## ZnSr2As (Amm2)
r²SCAN+rVV10 results
mean atoms-in-molecules (AIM) charge on Sr: 1.32 e
mean atoms-in-molecules (AIM) charge on Zn: -0.93 e
mean atoms-in-molecules (AIM) charge on As: -1.72 e

## UNi4P2 (P42/mnm)
r2SCAN results
magnitude of ms(U) with SOC: 1.61 μ_B

## Li2USe3 (Cmmm)
r2SCAN results
VB1–VB2 splitting in the spin channel of the VBM: 0.01 eV

## Ti3Ga4 (I4/mmm)
r2SCAN results
heat of formation: -0.46 eV/atom

## La3Se4O12F (P63mc)
r2SCAN results
ab-plane effective electron mass: 1.9 m0
electron mass parallel to the c-axis: 4.3 m0

## Zn3Fe3As4O16 (P21/c)
r²SCAN+U results
pressure coefficient of the band gap dE_g/dP: -15.9 meV/GPa
computed volume deformation potential of the band gap aV: 0.96 eV
computed derivative of the smallest direct gap with respect to ln V: 0.75 eV
d ln μ/d ln V of the magnetic moment μ: 0.05
bulk modulus of elasticity: 60.6 GPa

## Ga3PtMg3Si2 (P-62m)
r2SCAN results
interband contribution to ε2 at 3 eV: 31
interband contribution to ε2 at 5 eV: 7.1

## GaMg2YGe2 (Pmc21)
r2SCAN results
resistivity × MFP, worst axis: 28.7 ×10⁻¹⁶ Ω m²